First-principles data

orthorhombic RuMn5Ti6 (Immm) by r²SCAN+SOC => orbital moments (spins along a, Ru) 0.012 μB, orbital moments (spins along b, Ru) 0.012 μB
tetragonal PdMgSc2 (P4/mmm) by r²SCAN => absorption of a small sphere in water (400 to 700 nm) 25 μm²/μm³, absorption of a small sphere in water (700 to 1350 nm) 7.0 μm²/μm³